isolated Al adatom at the A-type step (square microfacet) of Rh(111) by r2SCAN+rVV10 (remark: this method missed its lab check on barriers; the slab's magnetism may be an artefact) → E_d on the upper terrace (hop mechanism) 0.204 eV, E_a for hopping along the step foot 0.606 eV, E_a for step descent by hopping (initial state at the upper step edge) 0.459 eV, Ehrlich–Schwoebel barrier for hopping (step-descent saddle energy minus terrace saddle energy) 0.433 eV, interlayer diffusion barrier by the exchange (push-out) mechanism, from the upper step edge 0.402 eV, step-edge (Ehrlich–Schwoebel) barrier for interlayer exchange, descent saddle minus terrace saddle 0.377 eV
isolated Zn adatom at the A-type step (square microfacet) of Hf(0001) by r2SCAN+rVV10 (remark: this method missed its lab check on barriers; the slab's magnetism may be an artefact) → E_d on the upper terrace (hop mechanism) 0.202 eV, E_a for hopping along the step foot 0.439 eV, interlayer diffusion barrier by the exchange (push-out) mechanism, from the upper step edge 0.843 eV, step-edge (Ehrlich–Schwoebel) barrier for interlayer exchange, descent saddle minus terrace saddle 0.779 eV
isolated Pt adatom at the B-type step (triangular microfacet) on Al(111) by RPBE (remark: the same calculation in r2SCAN+rVV10 missed its lab check on barriers; the adatom is metastable, as it's lower once it enters or rearranges the surface) → E_d on the upper terrace (hop mechanism) 0.115 eV, E_a for hopping along the step foot 0.517 eV, E_a for step descent by hopping (initial state at the upper step edge) 0.589 eV, Ehrlich–Schwoebel barrier for hopping (step-descent saddle energy minus terrace saddle energy) 0.422 eV, interlayer diffusion barrier by the exchange (push-out) mechanism, from the upper step edge 0.078 eV, step-edge (Ehrlich–Schwoebel) barrier for interlayer exchange, descent saddle minus terrace saddle -0.089 eV
isolated Pd adatom at the A-type step (square microfacet) of Ru(0001) by r2SCAN+rVV10 (remark: this method missed its lab check on barriers; the slab's magnetism may be an artefact) → E_d on the upper terrace (hop mechanism) 0.196 eV, E_a for hopping along the step foot 0.568 eV, E_a for step descent by hopping (initial state at the upper step edge) 0.700 eV, Ehrlich–Schwoebel barrier for hopping (step-descent saddle energy minus terrace saddle energy) 0.491 eV
isolated Sn adatom at a close-packed step edge of Mo(110) by r2SCAN+rVV10 (remark: this method missed its lab check on barriers; the slab's magnetism may be an artefact) → E_d on the upper terrace (hop mechanism) 0.464 eV, E_a for hopping along the step foot 0.413 eV, E_a for step descent by hopping (initial state at the upper step edge) 0.865 eV, Ehrlich–Schwoebel barrier for hopping (step-descent saddle energy minus terrace saddle energy) 0.655 eV, interlayer diffusion barrier by the exchange (push-out) mechanism, from the upper step edge 1.043 eV, step-edge (Ehrlich–Schwoebel) barrier for interlayer exchange, descent saddle minus terrace saddle 0.833 eV
isolated Fe adatom at a close-packed step edge of Nb(110) by RPBE (remark: the same calculation in r2SCAN+rVV10 missed its lab check on barriers; the adatom is metastable, as it's lower once it enters or rearranges the surface; the slab's magnetism may be an artefact) → E_d on the upper terrace (hop mechanism) 0.292 eV, E_a for hopping along the step foot 0.356 eV, E_a for step descent by hopping (initial state at the upper step edge) 1.018 eV, Ehrlich–Schwoebel barrier for hopping (step-descent saddle energy minus terrace saddle energy) 0.707 eV, interlayer diffusion barrier by the exchange (push-out) mechanism, from the upper step edge 0.353 eV, step-edge (Ehrlich–Schwoebel) barrier for interlayer exchange, descent saddle minus terrace saddle 0.042 eV
isolated Pt adatom at the A-type step (square microfacet) of Au(111) by RPBE (remark: the same calculation in r2SCAN+rVV10 missed its lab check on barriers) → E_d on the upper terrace (hop mechanism) 0.182 eV, E_a for hopping along the step foot 0.685 eV, E_a for step descent by hopping (initial state at the upper step edge) 0.550 eV, Ehrlich–Schwoebel barrier for hopping (step-descent saddle energy minus terrace saddle energy) 0.249 eV, interlayer diffusion barrier by the exchange (push-out) mechanism, from the upper step edge 0.000 eV, step-edge (Ehrlich–Schwoebel) barrier for interlayer exchange, descent saddle minus terrace saddle -0.301 eV
isolated Sb adatom at a close-packed step edge of Ta(110) by RPBE (remark: the same calculation in r2SCAN+rVV10 missed its lab check on barriers) → E_d on the upper terrace (hop mechanism) 0.369 eV, E_a for hopping along the step foot 0.568 eV, E_a for step descent by hopping (initial state at the upper step edge) 0.857 eV, Ehrlich–Schwoebel barrier for hopping (step-descent saddle energy minus terrace saddle energy) 0.518 eV, interlayer diffusion barrier by the exchange (push-out) mechanism, from the upper step edge 0.882 eV, step-edge (Ehrlich–Schwoebel) barrier for interlayer exchange, descent saddle minus terrace saddle 0.544 eV
isolated Co adatom at a close-packed step edge of Pt(100) by RPBE (remark: the same calculation in r2SCAN+rVV10 missed its lab check on barriers) → E_d on the upper terrace (hop mechanism) 0.959 eV, E_a for hopping along the step foot 0.695 eV, E_a for step descent by hopping (initial state at the upper step edge) 0.956 eV, Ehrlich–Schwoebel barrier for hopping (step-descent saddle energy minus terrace saddle energy) 0.098 eV, interlayer diffusion barrier by the exchange (push-out) mechanism, from the upper step edge 0.636 eV, step-edge (Ehrlich–Schwoebel) barrier for interlayer exchange, descent saddle minus terrace saddle -0.222 eV
a single Au adatom at an A step (with a square microfacet) of Zr(0001) by r2SCAN+rVV10 (remark: this method missed its lab check on barriers; the slab's magnetism may be an artefact) → E_d on the upper terrace (hop mechanism) 0.167 eV, E_a for hopping along the step foot 0.416 eV, E_a for step descent by hopping (initial state at the upper step edge) 0.507 eV, Ehrlich–Schwoebel barrier for hopping (step-descent saddle energy minus terrace saddle energy) 0.508 eV, interlayer diffusion barrier by the exchange (push-out) mechanism, from the upper step edge 0.384 eV, step-edge (Ehrlich–Schwoebel) barrier for interlayer exchange, descent saddle minus terrace saddle 0.385 eV
isolated Ru adatom at the B-type step (triangular microfacet) on Re(0001) by RPBE (remark: the same calculation in r2SCAN+rVV10 missed its lab check on barriers) → E_d on the upper terrace (hop mechanism) 0.464 eV, E_a for hopping along the step foot 0.486 eV, E_a for step descent by hopping (initial state at the upper step edge) 0.653 eV, Ehrlich–Schwoebel barrier for hopping (step-descent saddle energy minus terrace saddle energy) 0.270 eV, interlayer diffusion barrier by the exchange (push-out) mechanism, from the upper step edge 0.729 eV, step-edge (Ehrlich–Schwoebel) barrier for interlayer exchange, descent saddle minus terrace saddle 0.346 eV
isolated Rh adatom at a close-packed step edge of Ag(100) by RPBE (remark: the same calculation in r2SCAN+rVV10 missed its lab check on barriers; the adatom is metastable, as it's lower once it enters or rearranges the surface) → E_d on the upper terrace (hop mechanism) 0.900 eV, E_a for hopping along the step foot 0.505 eV, E_a for step descent by hopping (initial state at the upper step edge) 1.082 eV, Ehrlich–Schwoebel barrier for hopping (step-descent saddle energy minus terrace saddle energy) 0.185 eV, interlayer diffusion barrier by the exchange (push-out) mechanism, from the upper step edge 0.276 eV, step-edge (Ehrlich–Schwoebel) barrier for interlayer exchange, descent saddle minus terrace saddle -0.621 eV
a single Sn adatom at an A step (with a square microfacet) of Pd(111) by PBEsol (remark: the same calculation in r2SCAN+rVV10 missed its lab check on barriers) → E_d on the upper terrace (hop mechanism) 0.121 eV, E_a for hopping along the step foot 0.421 eV, E_a for step descent by hopping (initial state at the upper step edge) 0.619 eV, Ehrlich–Schwoebel barrier for hopping (step-descent saddle energy minus terrace saddle energy) 0.635 eV, interlayer diffusion barrier by the exchange (push-out) mechanism, from the upper step edge 0.311 eV, step-edge (Ehrlich–Schwoebel) barrier for interlayer exchange, descent saddle minus terrace saddle 0.327 eV